Q: What does r2SCAN give for amorphous SiO₂-TiO₂ (molar ratio 95:5) (remark: a learned potential made the glass)?
A: The static dielectric constant is 3.98.

Q: What does r2SCAN give for melt-quenched amorphous Ba-doped Ta$_2$O$_5$ (20 cation % Ba) (remark: a learned potential made the glass)?
A: The static dielectric constant is 17.2.